Simulation summary

Q: What does PBEsol+D3(BJ) give for LuAgS2 (space group I41md) (P = 6 GPa)?
A: The hole effective mass m_h* harmonically averaged over directions is 0.439 mₑ.

Task: estimate the rVV10 result for C30H36Br2N2O4 (space group P-1) (P = 1 GPa) (remark: doubtful: the cell isn't fully relaxed).
Answer: average electron effective mass 3.09 mₑ

Q: What does MACE-MPA-0 (machine-learned potential) give for IrNi5CuAg (space group Immm)?
A: The formation energy from the elements is 0.16 eV per atom.

Q: What does rVV10+SOC give for CePtSi (space group I41md) (P = 4.5 GPa)?
A: The electronic DOS in a window of about ±0.2 eV centered on the Fermi energy is 1.965 states/eV per atom.

Q: What does PBEsol+D3 give for In3Se2S (space group P3m1) (P = 6 GPa)?
A: The calculated direct gap E_g,dir is 0.635 eV.

Q: What does HSE06+D3(BJ) give for Pd4Te3SeI8 (space group Cm)?
A: The calculated direct gap E_g,dir is 0.740 eV.

Q: What does SCAN give for TiNiCo2 (space group P4/mmm) (remark: doubtful: it relaxed to a cell whose proportions differ from the given one's by over 8%)?
A: The electronic DOS in a window of about ±0.2 eV centered on the Fermi energy is 0.371 states/eV per atom, the mean carrier speed at the Fermi energy is 3.913 10⁵ m/s, the spin polarisation near the Fermi level is -84.89 % and the largest atomic spin magnetic moment is 1.387 Bohr magnetons.

Task: estimate the PBEsol+DMFT result for CrB2 (space group R-3m) ((10-10) in-plane biaxial strain of +1.2%).
Answer: largest screened d-shell local moment in the paramagnetic phase 0.153 Bohr magnetons, largest instantaneous d-shell magnetic moment 1.872 Bohr magnetons and quasiparticle mass enhancement 1/Z 1.225

Task: estimate the GGA-PBEsol result for SrMgNi2Si2 (space group P-3m1).
Answer: atomic volume 17.2 Å^3/atom

Q: What does PET-OMat-S (machine-learned potential) give for Li2InGaSSe3 (space group P1)?
A: The bulk modulus B_0 is 35 GPa.

Task: estimate the r²SCAN result for W3MoCu2Al10 (space group P4/mmm) ((001) in-plane biaxial strain of +1%).
Answer: perpendicular strain ε_⊥ along the (001) normal -0.445 %

Q: What does r²SCAN give for Ti2Sn (space group P63/mmc)?
A: The electronic DOS in a window of about ±0.2 eV centered on the Fermi energy is 0.472 states/eV per atom, the Voigt–Reuss–Hill shear modulus is 67.11 GPa, the Young's modulus E in the Hill approximation is 170.3 GPa, the c11 is 225.6 GPa, the c12 is 105.1 GPa and the c13 is 45.47 GPa.

Task: estimate the PET-OMat-S (machine-learned potential) result for MnIr3Al2 (space group P-3m1) (P = 15 GPa).
Answer: atomic volume 13.1 Å^3/atom

Q: What does r2SCAN+rVV10 give for ZrNb3Se8 (space group R-3m) ((0001) in-plane biaxial strain of -2.4%)?
A: The length of lattice vector a is 6.948 Å, the c-axis length is 19.49 Å, the density is 6.124 g/cc, the ⟨d_NN⟩ is 2.602 Å, the d_min(Se–first shell) is 2.598 Å and the largest Se–ligand distance in the first coordination shell is 2.645 Å.

Task: estimate the HSE result for Ni5GeAs (space group P4/mmm).
Answer: calculated energy band gap 0.00 eV

Task: estimate the GGA-PBEsol result for tetragonal tungsten bronze K2LaNb5O15 (space group P4/mbm) ((001) in-plane biaxial strain of -2.4%) (remark: doubtful: two programs disagree under PBEsol).
Answer: hole effective mass m_h* harmonically averaged over directions 3.287 mₑ